Computed values

crystal	symmetry	case	functional	remark	result
gas-phase reaction BH2(NiPr2) → BH3 + iPrN=CMe2	-	-	CCSD(T)//PBE0-D3(BJ)	not checked against measurements	molar enthalpy of reaction, Δ_rH_m, at 298 K 227.3 kJ mol⁻¹
BH3 on amorphous HfO2 with 6.7 OH/nm²	-	coverage 0.84 × 10¹⁴ cm⁻², molecular state	ωB97M-V//r²SCAN+rVV10	not checked against measurements; one small patch, and a learned potential made the glass; counts from the monomer, though the vapour can be largely dimers	adsorption energy (negative if bound) -1.84 eV
gas-phase dissociation CHF2CH2⁺ (rearranged) → CH2=CF2 + H⁺	-	parent molecule: 2,2-difluoroethyl radical	ωB97M-V//ωB97X-D3(BJ)	not checked against measurements	E_diss at 0 K 7.48 eV
AlCpI2 adsorbed on Al/Ni-terminated NiAl(110)	-	-	rev-vdW-DF2	this method missed its lab check; some starts fell apart, so it may be short-lived	adsorption energy E_ads (negative = bound) -1.92 eV; formation energy relative to Al(s), CH4(g), HI(g) and H2(g) 1.96 eV
2nd TS of Si-Ge scission in SiGe wet etching (etchant HF, water solvent, cluster model SiH(GeH3)(SiH3)-GeH3)	-	3 further explicit waters, etchant at 1 mol/L, associative path; at this point: Si-Ge breaks	ωB97M-V/SMD//B3LYP-D4	-	IAO-derived charge of the silicon center 0.76 e; leaving-germanium IAO charge -0.33 e
zinc-blende CdS	F-43m	H on S's site	DD-RSH-CAM	this method missed its lab check	most positive thermodynamically stable charge state 1 e
BHI on Mo(110)	-	-	rev-vdW-DF2	some starts fell apart, so it may be short-lived	total net Bader charge summed over the adsorbate atoms -0.72 e; work function change upon adsorption at one adsorbate per 1.12 nm² -0.23 eV; harmonic ν_max of the adsorbate 2066 cm^-1
conversion of the ring species cyclo[CH2CH2CH2CH2CH2CH]* to cyclo[CH2CH2CH2CH2CHCH]* with release of H* onto N/Ti-terminated TiN(100)	-	-	RPBE//rev-vdW-DF2	not checked against measurements	reaction energy at infinite separation of the adsorbed species 0.70 eV
gas-phase dissociative electron attachment e⁻ + W(CO)5(NCMe) → W(CO)4(NCMe)⁻ + CO	-	NCMe: acetonitrile	B2GP-PLYP-D3(BJ)//ωB97X-D3(BJ)	not checked against measurements	reaction threshold energy from thermochemistry at 0 K 0.66 eV
dissociation of C2F2⁻ into C2F and F⁻ in the gas phase	-	parent molecule: difluoroacetylene	ωB97M-V//ωB97X-D3(BJ)	not checked against measurements	E_diss at 0 K 2.57 eV
α-quartz SiO2	P3221	As on Si's site next to N on O's site, charge -1, spin 1/2, about C1 symmetry, nucleus: O with 1 Si at 1.60 Å and 1 As at 1.95 Å, 1.95 Å from the atom with the most spin	PBEsol on HSE06 geometries	this charge is never the stable one	¹⁷O isotropic hyperfine coupling constant -95.7 MHz; ¹⁷O anisotropic hfi parameter (A∥ − a)/2 -36.0 MHz; net spin within the atom's Voronoi cell 0.221 electrons
rearranged form of fluorinated β-Ga2O3(010), with terminal F and bridging F, after replacing 0.7 O per nm² by 2 F each	-	reaction O(surface) + F2(g) → 2 F(surface) + 1/2 O2(g), 1.37 nm² cell	HSE06//r²SCAN+rVV10	not checked against measurements	mean reaction energy between zero coverage and this coverage -3.65 eV
polar orthorhombic (Pca21) HfO2 with Gd on 6.25% of the cation sites and compensating vacancies on 1.56% of the O sites	-	(001) film at 0% biaxial strain, one quasi-random Hf30Gd2O63 cell	r²SCAN	not checked against measurements	mean static k value at fixed strain 21.9; film k value (static, out-of-plane, fixed strain) 23.0; ε∞ (mean) 4.66; clamped static relative permittivity along a (long axis) 19.3; εb at fixed strain (static) 23.4; static relative permittivity εr along the polar c-axis at constant strain 23.0
the Σ3 (55-1)/(117)[1-10] asymmetric tilt grain boundary in diamond-cubic Ge	-	-	r²SCAN	not checked against measurements; may depend on the cell's size	GB energy 0.462 J m⁻²; GB excess volume per unit area 0.10 Å
the fifth transition state in the aqueous cleavage of the Si-N bond of Si(SiH3)(NH2)2-NHSiH3 (a cluster model of silicon-rich nitride) by HF	-	3 further explicit waters, etchant at 1 mol/L, associative path; at this point: H transfer	B3LYP-D4/C-PCM	-	Si(central)–N(leaving) bond length 2.043 Å; absolute value of the imaginary frequency 1012 cm^-1
bare NiSi(010), in the setting Pnma, whose b is the shortest axis	-	C atom (bonded to 3 H and N; one of 4 alike) of intact adsorbed SiH2(NMe2)2, coverage 0.89 per nm²	r²SCAN on r²SCAN+rVV10 geometries	the thin slab distorts; the surface is metastable, as it has a lower form	initial-state Bader charge of C (no core hole) 0.39 e; max–min spread in initial-state C 1s chemical shifts among like atoms 0.39 eV
HfO2 (Pbcn, SG 60) with silicon at 6.25% of cation sites	-	in-plane lattice fixed to the polar phase's (001) plane at -1% biaxial strain, most stable orientation of this phase, one Hf30Si2O64 special quasirandom structure	r²SCAN+rVV10	-	average effective coordination number of Si 5.9; average length of bonds to Si 1.840 Å; average effective coordination number of Hf 5.8; average length of bonds to Hf 2.090 Å; average effective coordination number of O 2.8; average length of bonds to O 2.062 Å
a-InGaZnO4 (low density, 5.53 g/cc)	-	24 In atoms, undefected host, quenched structure no. 4	r²SCAN	such values missed their lab check, which had only other elements; a learned potential made the glass	average absolute nuclear quadrupole coupling constant C_Q of ¹¹⁵In across all sites 226 MHz; average absolute nuclear quadrupole coupling constant (C_Q) of ¹¹⁵In for the 16 sites with 5-fold oxygen coordination 234 MHz; average absolute nuclear quadrupole coupling constant (C_Q) of ¹¹⁵In for the 8 sites with 6-fold oxygen coordination 211 MHz
reaction Co(iPr-dad)2(g) + 2 SiH3N(CH3)2(g) → CoSi2(s) + 2 HN(CH3)2(g) + 10/3 CH3CCH(g) + 2 CH3CN(g) + C2H4(g) + 19/3 H2(g) + N2(g)	-	iPr-dad: 1,4-diisopropyl-1,4-diazabutadiene	r²SCAN+rVV10//rev-vdW-DF2	this method missed its lab check, putting depositions too far uphill	ZPE-uncorrected reaction energy (electronic energies only) 11.00 eV; ΔG at 200 °C with each gas at 1 bar 0.56 eV; ΔG at 300 °C with each gas at 1 bar -1.30 eV; ΔG at 400 °C with each gas at 1 bar -3.16 eV
free pair of neutral nickel and antimony atoms	-	lowest-lying state found, unrestricted orbitals	scalar-relativistic r²SCAN	-	total spin squared ⟨S²⟩ at an interatomic distance of 2.2 Å 3.76
interstitially incorporated N2 molecule in amorphous-phase In2O3	-	averaged over sites adjacent to voids, EF at the CBM, relative to N2 gas	DD-PBE0	a learned potential made the glass; not checked against measurements; without dispersion	E_form, charge state 0 1.45 eV
free pair of neutral molybdenum and indium atoms	-	lowest electronic state found, relative to the separated-atom limit	scalar-relativistic CCSD(T)	not checked against measurements; less sure, as one determinant describes the pair poorly	pair interaction energy at an interatomic distance of 1.6 Å 20.71 eV
elementary reaction Ta(NH2)I5* + H* → Ta(NH2)I4* + HI* on ε-TaN(10-11) with N termination	-	-	rev-vdW-DF2	this method puts whole depositions too far uphill	reaction energy at infinite separation of the adsorbed species -1.22 eV
Al(CH2CHCH2)(CH3)2 adsorbed on Al/Co-terminated CoAl(110)	-	-	rev-vdW-DF2	this method missed its lab check on binding energies; a bond is so stretched that an adsorbate may be little more than its pieces; some starts fell apart, so it may be short-lived	Gibbs free energy change on adsorption (harmonic) at 200 °C and 10 Pa -1.31 eV; Gibbs free energy change on adsorption (harmonic) at 300 °C and 10 Pa -1.02 eV; Gibbs free energy change on adsorption (harmonic) at 400 °C and 10 Pa -0.74 eV